Calculated properties

When the tantalum niobium boride TaNbB₃ [Cmcm] is calculated with r²SCAN, the real relative permittivity (n² − k²) at 633 nm is -5.4 and the imaginary part of the relative permittivity at 633 nm is 19.
We ran r²SCAN on Pd₄SbAs [Cmc2₁] and found that its real relative permittivity (n² − k²) at 633 nm is -5.8 and its imaginary part of the relative permittivity at 633 nm is 20.
We ran r²SCAN on HfAgIn2 [P4/mmm] and found that its real relative permittivity (n² − k²) at 633 nm is 3.9 and its imaginary part of the relative permittivity at 633 nm is 30.
We ran r²SCAN+rVV10 on CaRhBi2 [P4/nmm] and found that its real relative permittivity (n² − k²) at 633 nm is -9.9 and its imaginary part of the relative permittivity at 633 nm is 16.
We ran r²SCAN+rVV10 on the calcium lanthanum hafnium arsenide CaLa₂HfAs₄ [P2/m] and found that its real relative permittivity (n² − k²) at 633 nm is 8.0 and its imaginary part of the relative permittivity at 633 nm is 11.
When the lanthanum iridium antimonide LaIrSb [I4₁md] is calculated with r²SCAN+rVV10, the real relative permittivity (n² − k²) at 633 nm is 2.3 and the imaginary part of the relative permittivity at 633 nm is 19.
When Ag₅AsSe₆ [C2/m] is calculated with r²SCAN, the real relative permittivity (n² − k²) at 633 nm is 0.59 and the imaginary part of the relative permittivity at 633 nm is 4.5.
We ran r²SCAN on V5W6Mo [Immm] and found that its real relative permittivity (n² − k²) at 633 nm is 0.11 and its imaginary part of the relative permittivity at 633 nm is 24.
We ran r²SCAN on BaAg₈Al₄ intermetallic [I4/mmm] and found that its real relative permittivity (n² − k²) at 633 nm is -11 and its imaginary part of the relative permittivity at 633 nm is 16.
When Ba₃CaTe₂O₉ [P3̄m1] is calculated with r²SCAN, the real relative permittivity (n² − k²) at 633 nm is 1.5 and the imaginary part of the relative permittivity at 633 nm is 1.4.
When CoRuGa2 [P4/mmm] is calculated with r²SCAN, the real relative permittivity (n² − k²) at 633 nm is -0.53 and the imaginary part of the relative permittivity at 633 nm is 15.
We ran r²SCAN on the niobium ruthenium germanide NbRuGe [Pnma] and found that its real relative permittivity (n² − k²) at 633 nm is 7.0 and its imaginary part of the relative permittivity at 633 nm is 27.
We ran r²SCAN on Ca₂Zn₂Al intermetallic [C2/m] and found that its real relative permittivity (n² − k²) at 633 nm is -11 and its imaginary part of the relative permittivity at 633 nm is 14.
When BaPdSb2 [Cmcm] is calculated with r²SCAN+rVV10, the real relative permittivity (n² − k²) at 633 nm is -1.3 and the imaginary part of the relative permittivity at 633 nm is 13.
When TiVMoPt intermetallic [F4̄3m] is calculated with r²SCAN, the real relative permittivity (n² − k²) at 633 nm is 9.1 and the imaginary part of the relative permittivity at 633 nm is 40.
When CoGa₂ intermetallic [I4/mmm] is calculated with r²SCAN, the real relative permittivity (n² − k²) at 633 nm is -0.69 and the imaginary part of the relative permittivity at 633 nm is 15.
We ran r²SCAN+rVV10 on La₄AsPTe₂ [P2/m] and found that its real relative permittivity (n² − k²) at 633 nm is 6.8 and its imaginary part of the relative permittivity at 633 nm is 1.6.
We ran r²SCAN on La₃YAl₄ intermetallic [P4/mmm] and found that its real relative permittivity (n² − k²) at 633 nm is -6.8 and its imaginary part of the relative permittivity at 633 nm is 26.
When PdCu₂Ag intermetallic [Fm3̄m] is calculated with r²SCAN, the real relative permittivity (n² − k²) at 633 nm is -8.4 and the imaginary part of the relative permittivity at 633 nm is 14.
When the thulium ruthenium germanide Tm₂Ru₃Ge₅ [Ibam] is calculated with r²SCAN, the real relative permittivity (n² − k²) at 633 nm is 12 and the imaginary part of the relative permittivity at 633 nm is 15.
We ran r²SCAN on MgHfZr2N4 [P2/m] and found that its real relative permittivity (n² − k²) at 633 nm is -3.9 and its imaginary part of the relative permittivity at 633 nm is 4.4.
We ran r²SCAN on Mg2InSn2 [P4/mbm] and found that its real relative permittivity (n² − k²) at 633 nm is -27 and its imaginary part of the relative permittivity at 633 nm is 46.
When Ni [I4/mmm] is calculated with r²SCAN, the real relative permittivity (n² − k²) at 633 nm is -13 and the imaginary part of the relative permittivity at 633 nm is 19.
When the palladium aluminum phosphide Pd₆Al₂P [P6̄2m] is calculated with r²SCAN, the real relative permittivity (n² − k²) at 633 nm is 8.6 and the imaginary part of the relative permittivity at 633 nm is 25.
We ran r²SCAN on Y4PdPt5 [C2/m] and found that its real relative permittivity (n² − k²) at 633 nm is 2.0 and its imaginary part of the relative permittivity at 633 nm is 17.
When Zr₂RhAl₃ intermetallic [P6₃/mmc] is calculated with r²SCAN, the real relative permittivity (n² − k²) at 633 nm is 1.4 and the imaginary part of the relative permittivity at 633 nm is 20.
We ran r²SCAN on LaMgGa3 [Cmcm] and found that its real relative permittivity (n² − k²) at 633 nm is 2.1 and its imaginary part of the relative permittivity at 633 nm is 19.
When the nickel germanide Ni₃Ge [Pmmn] is calculated with r²SCAN, the real relative permittivity (n² − k²) at 633 nm is -6.2 and the imaginary part of the relative permittivity at 633 nm is 18.
We ran r²SCAN on Ba2AgAl4Si3 [P-4m2] and found that its real relative permittivity (n² − k²) at 633 nm is 1.5 and its imaginary part of the relative permittivity at 633 nm is 20.
When the yttrium hafnium nitride YHfN₂ [R3̄m] is calculated with r²SCAN, the real relative permittivity (n² − k²) at 633 nm is -5.3 and the imaginary part of the relative permittivity at 633 nm is 1.1.
When Sr₅Zn₄In intermetallic [P4/mmm] is calculated with r²SCAN, the real relative permittivity (n² − k²) at 633 nm is -7.7 and the imaginary part of the relative permittivity at 633 nm is 13.
We ran r²SCAN on NbMnPt₆ intermetallic [P4/mmm] and found that its real relative permittivity (n² − k²) at 633 nm is 8.0 and its imaginary part of the relative permittivity at 633 nm is 41.